First-principles data

When adsorbed HCl on unpassivated Si(100) with a p(2×2) buckled-dimer reconstruction (coverage 0.85 per nm², reacted: split into Cl (on Si) and H (on Si), 1 Cl-H bond opened) is calculated with RPBE-D3//r2SCAN+rVV10 (remark: the same calculation in r2SCAN+rVV10 missed its lab check; other products may be lower), the reactive adsorption energy from the gas (negative if exothermic) is -2.52 eV.
We ran harmonic transition-state theory on RPBE//rev-vdW-DF2 on HCN* → CN* + H* on the Si-terminated CoSi2(111) surface and found that its log10 of the forward rate constant in s⁻¹ (200 °C) is 1.6, its log10 of the forward rate constant in s⁻¹ (300 °C) is 3.7, its log10 of the forward rate constant in s⁻¹ (400 °C) is 5.1, its log10 of the backward rate constant in s⁻¹ (300 °C, per site at unit coverages) is 4.6 and its log10 of the reaction probability per collision from the gas (300 °C) is -7.7.
We ran r2SCAN+rVV10 on Ni substituting for Mo in free-standing monolayer 2H-MoTe2 (remark: a lower bound, as the guest's own compounds aren't counted; not checked against measurements) and found that its formation energy when neutral (Mo-rich, with Ni from fcc Ni) is 2.27 eV and its formation energy when neutral (Te-rich, with Ni from fcc Ni) is 1.61 eV.
When an adlayer of atomic B on Ru(10-11) (0.93 nm² cell) is calculated with optB88-vdW//rev-vdW-DF2 (remark: lies above a mixture of thinner and denser layers in rev-vdW-DF2), the mean formation energy per adsorbate (9.7 per nm², against BH3(g) and H2(g)) is -1.46 eV.
We ran LAK ΔSCF on r2SCAN geometries on an O atom (neighbours Ga at 1.85 Å (which has 4 O), In at 2.17 Å (5 O), In at 2.23 Å (6 O), In at 2.56 Å (6 O); 2.81 Å from the defect) at interstitial H (charge -1; as H on metal; nearest metals In at 1.9 Å, In at 2.0 Å, Ga at 2.8 Å, Ga at 3.2 Å and In at 3.4 Å) in amorphous In-Ga-O with In:Ga = 3:1 (remark: not checked against measurements; a learned potential made the glass; usually not the lowest form at this charge; without the cell's charged background, about 0.2 eV higher per unit of positive charge) and found that its core-level O 1s binding-energy shift (relative to its element's mean in the defect-free film) is -0.03 eV.
When an O atom (bonded to 4 In; 3.51 Å from the defect) at interstitial H (charge -1; as H on metal; nearest metals In at 1.8 Å, In at 2.2 Å, In at 2.8 Å, In at 3.4 Å and In at 3.5 Å) in amorphous-phase In2O3 is calculated with LAK on r2SCAN geometries (remark: such values missed their lab check; a learned potential made the glass; usually not the lowest form at this charge), the quadrupole coupling C_Q of ¹⁷O is 3.12 MHz.
We ran transition-state theory on HSE06-D3(BJ)//r2SCAN+rVV10 on bis(ethylcyclopentadienyl)ruthenium adsorbed on a full inhibitor layer of (dimethylamino)trimethylsilane (bound by SiMe3(NMe2) + H* → SiC3H9* + C2H7N; 0.7 per nm²) on methyl-terminated amorphous SiO2 with residual OH (2.8 Si-CH3 and 1.4 OH per nm²), a model of SiOCH (1.45 nm² supercell) (remark: not checked against measurements; one patch of a glass that a learned potential made; the slab may have a lower form; with estimated vibrations) and found that its Arrhenius activation energy of molecular desorption (250 °C) is 0.71 eV, its log10 of the rate constant of molecular desorption in s⁻¹ (150 °C) is 9.7, its log10 of the rate constant of molecular desorption in s⁻¹ (250 °C) is 11.4 and its log10 of the rate constant of molecular desorption in s⁻¹ (350 °C) is 12.5.
When atomic F adsorbed on Mo(110) precovered with 11.6 C per nm² (1.12 nm² cell) is calculated with optB88-vdW//rev-vdW-DF2 (remark: the same calculation in rev-vdW-DF2 missed its lab check on clean surfaces; the surface itself rearranges; the layer rearranges into a lower form than its reference; the search may have missed a lower arrangement of the layer; may include a further rebuilding of the surface), the adsorption energy (negative if bound) is -5.55 eV and the change in adsorption energy from the clean surface (positive if weaker) is -0.37 eV.
We ran r2SCAN-D4/SMD//B3LYP-D4 on the aqueous cleavage of the Ge-O bond of Ge(OH)3-OGe(OH)3 (a cluster model of GeO2) by H2SO4 (3 further explicit waters, etchant at 1 mol/L, its parts already together, associative path) (remark: this method missed its lab check; the change with temperature is unreliable) and found that its log10 of the Eyring rate per bond in s⁻¹ (80 °C, 1 mol/L of preassociated etchant) is 7.0 and its log10 of the Eyring rate per bond in s⁻¹ (160 °C, 1 mol/L of preassociated etchant) is 5.9.
When the reaction TiCpCl* → Ti(Cp)* + Cl* on Si-terminated C54-TiSi2(111) is calculated with optB88-vdW//rev-vdW-DF2 (remark: the same calculation in rev-vdW-DF2 missed its lab check), the activation barrier from the adsorbed reactant is 0.25 eV.
When a Si dangling bond (backed by three O) with added F near the interface of SiO2 on Si(001) (3.1 Å into the amorphous SiO2 from interface 1) is calculated with HSE06 (remark: one site in one model; shallow levels aren't counted; a lower structure may be missing), the stable charge across the gap of Si is 0.00 e.
When an isolated pair of neutral Be and C atoms (lowest electronic state found, classical scattering by the repulsive part of the potential, by centre-of-mass energy) is calculated with scalar-relativistic Hartree-Fock (remark: not checked against measurements), the momentum-transfer cross section (at 100 eV) is 0.937 Å², the momentum-transfer cross section (at 300 eV) is 0.390 Å², the momentum-transfer cross section (at 1000 eV) is 0.131 Å² and the momentum-transfer cross section (at 3000 eV) is 0.0367 Å².